Simulation summary

When SrAg₆Sn₂ intermetallic (P4/mmm) is calculated with DFT-PBEsol, the average DOS within approximately ±0.2 eV of the Fermi level is 0.300 states/eV per atom.